Computed values

Pd₂AuIn₂, (100) film, thickness: approx. 11 Å, indexing: ordered cell, substitution: Sn for outermost In; r²SCAN; density of states N(E) averaged over approximately E_F ± 0.2 eV: 0.331 states/eV per atom
YPd₂ZnGa₂ in P3̄m1, (112̄0)-oriented surface, film thickness 4.3 Å; GGA-PBEsol (remark: doubtful); density of states N(E) averaged over approximately E_F ± 0.2 eV: 0.523 states/eV per atom
AgSb₂Te₄ in R3̄m; LDA (VWN); density of states N(E) averaged over approximately E_F ± 0.2 eV: 0.480 states/eV per atom
MnTa₂S₆ in C2/m, sheet, 1-layer slab; HSE06+D3(BJ); density of states N(E) averaged over approximately E_F ± 0.2 eV: 0.121 states/eV per atom; spin polarisation near the Fermi level: -91.59 %; maximum atom-resolved spin moment: 2.125 Bohr magnetons
Ti₅C₄O in Immm, (0 0 1)-oriented surface, film thickness 15.2 Å; HSE; density of states N(E) averaged over approximately E_F ± 0.2 eV: 0.200 states/eV per atom
UPt3 in P63/mmc, (0001) surface, 5.0 Å film; r²SCAN; density of states N(E) averaged over approximately E_F ± 0.2 eV: 1.191 states/eV per atom; spin polarisation near the Fermi level: 70.15 %; maximum atom-resolved spin moment: 1.971 Bohr magnetons
LaIrAl₂ in R3m, (112̄0)-oriented surface, film thickness 10.9 Å; HSE; density of states N(E) averaged over approximately E_F ± 0.2 eV: 0.394 states/eV per atom
PtNi₃ in I4/mmm, (1 0 0)-oriented surface, film thickness 7.2 Å; HSE (remark: doubtful: the cells may be in different spin or electronic states, so their differences needn't come from the stated change); density of states N(E) averaged over approximately E_F ± 0.2 eV: 0.271 states/eV per atom; spin polarisation near the Fermi level: -28.40 %; maximum atom-resolved spin moment: 1.330 Bohr magnetons
Ru5Pt in P-6m2, (11-20) surface, 4.1 Å film; r²SCAN; density of states N(E) averaged over approximately E_F ± 0.2 eV: 1.406 states/eV per atom
Ir₃Rh in I4/mmm, (1 0 0)-oriented surface, film thickness 5.7 Å; BLYP (remark: doubtful); density of states N(E) averaged over approximately E_F ± 0.2 eV: 1.346 states/eV per atom
BaCa6 in R-3, (10-10) surface, 9.5 Å film; AM05; density of states N(E) averaged over approximately E_F ± 0.2 eV: 1.094 states/eV per atom
CaHf2Ir2 in I4/mmm, (100) surface, 6.6 Å film; HSE; density of states N(E) averaged over approximately E_F ± 0.2 eV: 0.641 states/eV per atom
Mn2AlSi in I4/mmm, (100) surface, 7.5 Å film; r²SCAN; density of states N(E) averaged over approximately E_F ± 0.2 eV: 0.336 states/eV per atom; spin polarisation near the Fermi level: -32.09 %; maximum atom-resolved spin moment: 3.573 Bohr magnetons
SrMgAu₅ in I4̄m2, (1 0 0)-oriented surface, film thickness 10.7 Å; r²SCAN; density of states N(E) averaged over approximately E_F ± 0.2 eV: 0.354 states/eV per atom
Ta3WRu2 in P4/mmm, (101) surface, 12.0 Å film; r²SCAN; density of states N(E) averaged over approximately E_F ± 0.2 eV: 0.745 states/eV per atom
La₆SbTe₃S₂ in C2/m, (0 1 0)-oriented surface, film thickness 19.6 Å; r2SCAN+SOC; density of states N(E) averaged over approximately E_F ± 0.2 eV: 0.567 states/eV per atom
Ta2Co3Sn in P63/mmc, (10-10) surface, 12.9 Å film; r²SCAN; density of states N(E) averaged over approximately E_F ± 0.2 eV: 1.161 states/eV per atom
Hf₃Mn₂Ir in P4/mmm, (1 0 1)-oriented surface, film thickness 12.0 Å; GGA-PBEsol; density of states N(E) averaged over approximately E_F ± 0.2 eV: 0.644 states/eV per atom; spin polarisation near the Fermi level: -16.58 %; maximum atom-resolved spin moment: 3.885 Bohr magnetons
V₅Cr₄Ni in P4/mmm; HSEsol; density of states N(E) averaged over approximately E_F ± 0.2 eV: 0.585 states/eV per atom
Sn2HgBi2 in P-1; HSE12; density of states N(E) averaged over approximately E_F ± 0.2 eV: 0.393 states/eV per atom
TaPt₈ in I4/mmm, (0 0 1)-oriented surface, film thickness 5.9 Å; HSE; density of states N(E) averaged over approximately E_F ± 0.2 eV: 0.648 states/eV per atom
SnMoSe₃Te in Pm, sheet, 1-layer slab; r²SCAN; density of states N(E) averaged over approximately E_F ± 0.2 eV: 0.369 states/eV per atom
CsCl-type OsAl, (1 1 0)-oriented surface, film thickness 12.7 Å; r2SCAN+rVV10; density of states N(E) averaged over approximately E_F ± 0.2 eV: 0.801 states/eV per atom
BaMgPt2Al in I-4m2, (100) surface, 4.3 Å film; LDA (remark: doubtful); density of states N(E) averaged over approximately E_F ± 0.2 eV: 0.516 states/eV per atom